{"compound": "monoclinic Si6 Ta1 W1 Zr1", "space_group": "No. 3", "system": "uniaxially strained by +1.5% along [010]", "method": "rSCAN", "electronic density of states near the Fermi level (within about 0.2 eV) [states/eV per atom]": 0.286}
{"compound": "Li2NiIn", "space_group": "F-43m", "system": "+2.4% biaxial strain in the (111) plane", "method": "r2SCAN", "electronic density of states near the Fermi level (within about 0.2 eV) [states/eV per atom]": 0.453, "average Fermi velocity [10⁵ m/s]": 6.975}
{"compound": "cubic tungsten trisulfide", "space_group": "No. 221", "method": "PBEsol+SOC", "electronic density of states near the Fermi level (within about 0.2 eV) [states/eV per atom]": 0.657, "average Fermi velocity [10⁵ m/s]": 5.180}
{"compound": "tetragonal Pb1 Si1 Sn2", "space_group": "No. 115", "system": "constrained to the Sn2GeSi lattice", "method": "PBEsol", "remark": "doubtful", "electronic density of states near the Fermi level (within about 0.2 eV) [states/eV per atom]": 0.075}
{"compound": "CoAg2Cu", "space_group": "P2/m", "method": "PBEsol", "electronic density of states near the Fermi level (within about 0.2 eV) [states/eV per atom]": 0.915, "average Fermi velocity [10⁵ m/s]": 2.966, "spin polarization near the Fermi level [%]": -68.22, "largest atomic spin magnetic moment [μB]": 1.682}
{"compound": "orthorhombic Mo2 Si4 Ti1 Zr1", "space_group": "No. 25", "system": "uniaxially strained by +1% along [001]", "method": "LAK", "electronic density of states near the Fermi level (within about 0.2 eV) [states/eV per atom]": 0.518}
{"compound": "rhombohedral Li2 Nb1 O6 Os1", "space_group": "No. 146", "system": "(0001)-plane biaxial strain: +2.4%, cell clamped out of plane", "method": "LDA", "electronic density of states near the Fermi level (within about 0.2 eV) [states/eV per atom]": 0.543, "half-trace of the in-plane stress tensor (compression negative) [GPa]": 6.465}
{"compound": "tetragonal Fe2 Ni1 Ru1", "space_group": "No. 123", "method": "RPBE", "electronic density of states near the Fermi level (within about 0.2 eV) [states/eV per atom]": 1.621, "spin polarization near the Fermi level [%]": -24.69, "largest atomic spin magnetic moment [μB]": 2.766}